First-principles data

Crystal	Space group	System	Functional	Result
BaSrCrO₄	P2₁/m, no. 11	-	r2SCAN+rVV10	highest spin magnetic moment among all atomic sites 1.553 Bohr magnetons
Sc₅Rh₄Sn (110)	P4/mmm, no. 123	4.4 Å film	GGA-PBEsol	E_vac − EF 3.68 eV
Rb2NaHgF6	I4/m	-	HSE06 hybrid DFT	density of states within about 0.2 eV of the Fermi energy 0.508 states/eV per atom
Sc2Ag2C	-	(11-20) film, about 10 Å thick (on the ordered crystal's own axes), with Hf for the outermost Sc	BEEF-vdW	density of states within about 0.2 eV of the Fermi energy 0.569 states/eV per atom